Computed values

Crystal & System & Functional & Remark & Result \\
\hline
clean (2 × 1) Si(001) surface & band of the antisymmetric Si-H stretch of SiH2 bonded to Si (mixed with the Si-H stretch of SiH2 bonded to Ge and Si; one mode per cell) at the reacting site after the step Si2H6(g) → Si2H5* + H* (at the two atoms of one dimer (bare Si and bare Ge)), lateral cell size 2.4 nm² & rev-vdW-DF2 & not checked against measurements; the product may have lower forms & out-of-plane IR intensity per cell 42 km/mol \\
fluorinated α-Al2O3(0001), with 15.3 bridging F per nm² & band of the Al-F stretch of F bonded to two Al (mixed with the skeletal bend at Al bonded to three F and three O; motion of the slab's own bonds; 20 modes per cell), 1.4 nm² cell & rev-vdW-DF2 & not checked against measurements & out-of-plane IR intensity per cell 0.0 km/mol \\
AlN(10-10), with one NH2 on each top Al and one H on each top N & band of the Al-N stretch of NH2 bonded to Al (mixed with the motion of the slab's own bonds; the lower in wavenumber of 2 such; 2 modes per cell) at the reacting site before the step N-H* + Hf(NMe2)4 → N-Hf(NMe2)3* + HNMe2, 0.9 nm² cell & rev-vdW-DF2 & not checked against measurements & out-of-plane IR intensity per cell 0.6 km/mol \\
amorphous SiO2 surface with 4.1 OH groups per nm² & band of the Si-O stretch of OH bonded to Si (mixed with the motion of the slab's own bonds; one mode per cell) at the reacting site before the step O-H* + O-SiCl3* → (O)2SiCl2* + HCl (earlier: SiCl4 binds at O-H and loses Cl as HCl), lateral cell size 1.5 nm² & PBEsol & not checked against measurements; one small patch, and a learned potential made the glass; rough, from few k-points & IR band intensity per simulation cell (sum over both field directions parallel to the surface) 420 km/mol \\
hydroxyl-covered monoclinic HfO2(001) with 7.6 bridged OH groups per nm² & band of the O-H stretch of hydrogen-bonded OH bonded to two Hf (2 modes per cell) at the reacting site before the step O-H* + SiMe3(NMe2) → O-SiMe3* + HNMe2, lateral cell size 1.1 nm² & PBEsol & not checked against measurements; rough, from few k-points & IR band intensity per simulation cell (sum over both field directions parallel to the surface) 2700 km/mol \\
β-Si3N4(0001) covered with NH2 (6.0 nm⁻²) and NH (6.0 nm⁻²) & band of the rock of NH2 bonded to Si (2 modes per cell) at the reacting site before the step N-H* + SiMe3Cl → N-SiMe3* + HCl, lateral cell size 1.5 nm² & PBEsol & not checked against measurements & out-of-plane IR intensity per cell 1.0 km/mol \\
Ge(100)-(2×1) surface made up of H–Ge–Ge–OH dimers with all OH groups on one side of the row & band of the O-H stretch of OH bonded to Ge (4 modes per cell) at the reacting site before the step O-H* + HfCl4 → O-HfCl3* + HCl, lateral cell size 1.3 nm² & PBEsol & not checked against measurements; rough, from few k-points & IR band intensity per simulation cell (sum over both field directions parallel to the surface) 170 km/mol \\